Calculated properties

With r²SCAN, we obtain for the (110) surface plane of tetragonal CuPtCo in P4mm (thickness t = 3.8 Å) a density of states within about 0.2 eV of the Fermi level of 0.632 states/eV per atom, a spin polarisation near the Fermi level of -45.07 % and a largest spin moment on one atom of 2.215 μB. With HSE, we obtain for the (100) surface plane of tetragonal Ta$_{2}$HfGe$_{2}$ in P4/mbm (thickness t = 13.9 Å) a density of states within about 0.2 eV of the Fermi level of 0.409 states/eV per atom. Calculations on the (010) surface of CaAg3Ga3 in P21/m (8.7 Å film) with vdW-DF-C09 yield a density of states within about 0.2 eV of the Fermi level of 0.419 states/eV per atom. With LDA, we obtain for a (001) surface slab of AgPt$_{5}$Mg$_{6}$ (~14 Å thick ({101} of the parent tetragonal lattice)) a density of states within about 0.2 eV of the Fermi level of 0.289 states/eV per atom. With HSE03, we obtain for the (001) surface plane of monoclinic Ga$_{2}$V$_{2}$Nb in C2/m (thickness t = 14.5 Å) (remark: doubtful: the cells may be in different spin or electronic states, so their differences needn't come from the stated change) a density of states within about 0.2 eV of the Fermi level of 0.564 states/eV per atom. Calculations on the (010) surface of Ag2InSe2S in Cc (6.2 Å film) with r2SCAN+D3(BJ)-ATM yield a density of states within about 0.2 eV of the Fermi level of 0.785 states/eV per atom. Calculations on the (11$\bar{2}$0) surface plane of hexagonal SnZr$_{4}$C$_{2}$Sb in P$\bar{6}$m2 (thickness t = 5.1 Å) with HSE (remark: doubtful) yield a density of states within about 0.2 eV of the Fermi level of 0.398 states/eV per atom. With HSE, we obtain for the (010) surface plane of orthorhombic Al$_{5}$ZnSc$_{6}$ in Cmmm (thickness t = 7.1 Å) a density of states within about 0.2 eV of the Fermi level of 0.600 states/eV per atom. Calculations on the (010) surface plane of orthorhombic PdMn$_{2}$Sc$_{3}$Ge$_{3}$ in Amm2 (thickness t = 22.5 Å) with vdW-DF2 (remark: not the ground state) yield a density of states within about 0.2 eV of the Fermi level of 0.833 states/eV per atom, a spin polarisation near the Fermi level of -23.23 % and a largest spin moment on one atom of 2.736 μB. Calculations on tetragonal Cu$_{2}$Pd$_{3}$ in P4/mmm with GGA-PBEsol yield a density of states within about 0.2 eV of the Fermi level of 1.055 states/eV per atom, a shear modulus (Hill average) of 52.88 GPa, a Young's modulus (Hill average) of 145.1 GPa, an elastic constant C11 of 264.2 GPa, an elastic constant C12 of 130.4 GPa and an elastic constant C13 of 177.5 GPa. With LDA, we obtain for the (100) surface plane of tetragonal MoTi$_{2}$Ge$_{2}$ in P4/mbm (thickness t = 13.2 Å) a density of states within about 0.2 eV of the Fermi level of 0.734 states/eV per atom. Calculations on cubic InCu$_{2}$Mn in Fm$\bar{3}$m with AM05 yield a density of states within about 0.2 eV of the Fermi level of 0.337 states/eV per atom, a mean Fermi velocity of 7.682 10⁵ m/s, a spin polarisation near the Fermi level of -7.25 % and a largest spin moment on one atom of 3.556 μB. With HSE, we obtain for the (110) surface plane of tetragonal Mo$_{3}$Ti$_{5}$ in P4/mmm (thickness t = 11.2 Å) a density of states within about 0.2 eV of the Fermi level of 0.919 states/eV per atom. Calculations on NbCu2Zn3 in P4/mmm with r²SCAN yield a density of states within about 0.2 eV of the Fermi level of 0.364 states/eV per atom. Calculations on a (10$\bar{1}$0) surface slab of Zr$_{8}$Sc (film thickness ca. 7 Å, Miller–Bravais indices {11-20} in the underlying hexagonal lattice) with WC yield a density of states within about 0.2 eV of the Fermi level of 1.677 states/eV per atom. Calculations on the (100) surface plane of tetragonal Ni$_{4}$Pd in I4/mmm (thickness t = 8.9 Å) with r²SCAN yield a density of states within about 0.2 eV of the Fermi level of 0.928 states/eV per atom, a spin polarisation near the Fermi level of -66.81 % and a largest spin moment on one atom of 1.034 μB.